Calculated properties

crystal; space group; theory; theoretical E_g^dir [eV]
RaIF; P4/nmm; HSE; 5.24